First-principles data

orthorhombic W<sub>3</sub>TaB<sub>4</sub> (Amm2, No. 38), (001) surface plane
functional: PET-MAD
transition-state energy for H<sub>2</sub>O dissociation (MLIP energies and geometries): 0.13 eV
machine learning force field (MLFF) energy of nondissociative H<sub>2</sub>O adsorption at MLFF-relaxed geometries: -0.80 eV
MLIP energy of adjacent coadsorbed H<sub>2</sub>O fragments (MLIP-relaxed structures): -0.73 eV

PtAu (R-3m), (0001) surface
functional: PET-MAD
transition-state energy for H<sub>2</sub>O dissociation (MLIP energies and geometries): 0.61 eV
machine learning force field (MLFF) energy of nondissociative H<sub>2</sub>O adsorption at MLFF-relaxed geometries: -0.33 eV
MLIP energy of adjacent coadsorbed H<sub>2</sub>O fragments (MLIP-relaxed structures): 0.55 eV

cubic SnZnIr (F-43m, No. 216), (111) surface plane
functional: PET-MAD
transition-state energy for H<sub>2</sub>O dissociation (MLIP energies and geometries): 0.31 eV
machine learning force field (MLFF) energy of nondissociative H<sub>2</sub>O adsorption at MLFF-relaxed geometries: -0.34 eV
MLIP energy of adjacent coadsorbed H<sub>2</sub>O fragments (MLIP-relaxed structures): -0.43 eV